DFT results

[Stillinger-Weber (force field)] Cd2HgSeTe2 (P3m1) (remark: without LO-TO splitting): highest-frequency Γ mode without LO–TO splitting = 236 1/cm